r2SCAN+rVV10 gives a 4-layer stack of H-MoTe2 in AbA BcB CbC BcB stacking (stacking sequence read from the bottom up, capital letters denote anions) (remark: not checked against measurements) a share of the conduction band minimum on layer 1 from the bottom of 15 %, a share of the conduction band minimum on layer 2 from the bottom of 33 %, a share of the conduction band minimum on layer 3 from the bottom of 37 % and a share of the conduction band minimum on layer 4 from the bottom of 15 %.
r2SCAN+rVV10 gives a 4-layer stack of InSe in AbbA BccB CaaC AbbA stacking (stacking sequence read from the bottom up, capital letters denote anions) (remark: not checked against measurements) a share of the conduction band minimum on layer 1 from the bottom of 18 %, a share of the conduction band minimum on layer 2 from the bottom of 30 %, a share of the conduction band minimum on layer 3 from the bottom of 31 % and a share of the conduction band minimum on layer 4 from the bottom of 21 %.
HSE06 on r2SCAN+rVV10 geometries gives few-layer WS2 (4 layers, stacking order AbA CaC AcA CbC) (stacking sequence read from the bottom up, capital letters denote anions) (remark: not checked against measurements) a share of the conduction band minimum on layer 1 from the bottom of 0.00 %, a share of the conduction band minimum on layer 2 from the bottom of 50 %, a share of the conduction band minimum on layer 3 from the bottom of 50 % and a share of the conduction band minimum on layer 4 from the bottom of 0.00 %.
r2SCAN+rVV10 predicts that few-layer MoSe2 (N = 4, stacking order AbA BcB AbA BcB) (stacking sequence read from the bottom up, capital letters denote anions) (remark: not checked against measurements) has a share of the conduction band minimum on layer 1 from the bottom of 15 %, a share of the conduction band minimum on layer 2 from the bottom of 31 %, a share of the conduction band minimum on layer 3 from the bottom of 41 % and a share of the conduction band minimum on layer 4 from the bottom of 14 %.
HSE06 on r2SCAN+rVV10 geometries gives a 4-layer stack of BN in Ab Bc Cb Ac stacking (stacking sequence read from the bottom up, capital letters denote anions) (remark: not checked against measurements) a share of the conduction band minimum on layer 1 from the bottom of 10 %, a share of the conduction band minimum on layer 2 from the bottom of 40 %, a share of the conduction band minimum on layer 3 from the bottom of 40 % and a share of the conduction band minimum on layer 4 from the bottom of 10 %.
r2SCAN+rVV10 gives few-layer WSe2 with 4 layers stacked as AbA–CaC–AbA–BcB (stacking sequence read from the bottom up, capital letters denote anions) (remark: not checked against measurements) a share of the conduction band minimum on layer 1 from the bottom of 16 %, a share of the conduction band minimum on layer 2 from the bottom of 46 %, a share of the conduction band minimum on layer 3 from the bottom of 30 % and a share of the conduction band minimum on layer 4 from the bottom of 8 %.
HSE06 on r2SCAN+rVV10 geometries gives a 4-layer stack of MoS2 in AbA BaB AbA BaB stacking (sites lettered from the bottom, anions in capitals) (remark: not checked against measurements) a share of the conduction band minimum on layer 1 from the bottom of 0.00 %, a share of the conduction band minimum on layer 2 from the bottom of 50 %, a share of the conduction band minimum on layer 3 from the bottom of 50 % and a share of the conduction band minimum on layer 4 from the bottom of 0.00 %.